Calculated properties

r²SCAN run on InBa3(11-21) slab (#176) finished: E_surf = 0.4 J/m2